* adsorbed Co(CO)3(NO) on a fluorinated α-Al2O3 (0001) surface carrying 15.3 bridging F atoms per nm², non-dissociative adsorption, θ = 0.73 nm⁻²: r2SCAN+rVV10 min. nonbonded d(C···F), C in adsorbate, F in surface 3.03 angstrom
* CO adsorption on Si(100)-2×1 with a single F on each atom of every dimer, non-dissociative adsorption, θ = 0.85 nm⁻²: r2SCAN+rVV10 (remark: at best metastable, as a reacted form is lower in r2SCAN+rVV10) min. nonbonded d(C···F), C in adsorbate, F in surface 2.90 angstrom, largest-magnitude change in C-O bond length on adsorption (signed) -0.003 angstrom